DFT results

SCAN+rVV10 predicts that Ti6InGe (space group P-6m2) has an E$_{form}$ of -0.34 eV per atom.